DFT results

- tetragonal TiAlN2 (I4_1/amd), interstitial oxygen diffusion, at rest O takes a site of N and pushes that atom out, at the highest saddle for diffusion within the (001) plane, O next to 1 Al and 2 Ti and 2 N, host N displaced off the lattice sites: r2SCAN (remark: rough, from a coarse k-mesh) defect relaxation volume 14.7 Å3
- gaseous IrF, name: iridium monofluoride: ωB97M-V//ωB97X-D3(BJ) (remark: not checked against measurements; includes a large, rough spin-orbit shift) IP_vert 9.39 eV, adiabatic IE 9.34 eV, vertical electron affinity (VEA) 1.42 eV, EA_adiab 1.61 eV, vertical detachment energy (VDE) of the anion 1.85 eV
- H_O (one H on an O site) in amorphous In-Ga-Zn oxide with In:Ga:Zn = 1:3:2, average over 3 sites with 3 Ga around the site: HSE06 (remark: a learned potential made the glass; not checked against measurements) lowest activation energy for one-step transfer of H from metal to oxygen forming OH, charge +1 1.32 eV, easiest single-hop barrier for hydrogen migration among the metal cations, charge state +1 1.91 eV
- monoclinic ZrO2 (P21/c), interstitial O next to interstitial O, charge +1, spin 1/2, about C1 symmetry, nucleus: Zr with 8 O at 2.05 to 2.83 Å, 2.83 Å from the atom with the most spin: HSE06 ⁹¹Zr quadrupole coupling constant C_Q -36.0 MHz, η_EFG 0.59, net unpaired spin inside the atomic Voronoi polyhedron -0.003 electrons, p-orbital spin population in the atom's PAW sphere 0.001 electrons, integrated d spin density inside the atomic PAW sphere -0.004 electrons
- Br adsorbed on clean Ru(0001), coverage 5.3 nm⁻², reaction 1/2 Br2(g) → Br(surface), A = 0.76 nm² per surface cell: RPBE//r²SCAN+rVV10 (remark: r2SCAN+rVV10 missed its lab check) avg. reaction energy, zero to current coverage -1.94 eV, avg. reaction energy, initial coverage 4.0 nm⁻², final coverage as stated -2.01 eV
- gas-phase electron-impact dissociative ionization e + NiBr2 → NiBr⁺ + Br + 2e: PBE0-D3(BJ)//ωB97X-D3(BJ) (remark: not checked against measurements; a ground state's spin is unsure) reaction threshold energy from thermochemistry at 0 K 12.11 eV
- free pair of neutral beryllium and cadmium atoms, lowest electronic state found, unrestricted calculation: scalar-relativistic Hartree-Fock (remark: unlike r2SCAN's) 2M_S at R = 0.7 Å 4
- Sr-doped polar orthorhombic HfO2 (Pca2₁) with Sr on 3.12% of cation sites and charge-compensating vacancies on 1.56% of O sites, film orientation (001), biaxial strain -1%, one Hf31SrO63 SQS, switching path: uniform, via tetragonal: r²SCAN+rVV10 (remark: this method missed its lab check; the tetragonal structure is distorted; real films switch at far lower fields) intrinsic coercive field from the maximum slope of the switching path, forward 18.1 MV/cm, theoretical intrinsic coercivity from the steepest slope of the polarization-reversal path, backward 12.0 MV/cm